compound, case, method, remark, "r_max(Co–P), adsorbate-internal bonds [Å]", "r_max(F–P), adsorbate-internal bonds [Å]", Co-H bond length of the adsorbed species [Å]
CoH(PF3)4 on Co/Si-terminated CoSi(100) in the presence of preadsorbed iodine (3.8 × 10¹⁴ atoms/cm²), 1.56 nm² cell, rev-vdW-DF2, the search may have missed a lower arrangement of the layer, 2.08, 1.60, 1.50